{"formula": "gas-phase dissociation Sn(CH2Ph)Cl3⁺ → SnCl3⁺ + CH2Ph", "xc": "ωB97M-V//ωB97X-D3(BJ)", "remark": "not checked against measurements", "D(0 K) [eV]": 2.50}